Computed values

Q: What does RPBE give for the (010) surface of Ta5WCrC5 (Cmmm) (slab: large)?
A: The H adsorption energy (RPBE) is -0.10 eV, the S adsorption energy (RPBE) is -0.95 eV and the ΔE_H* − ΔE_S* (RPBE) is 0.85 eV.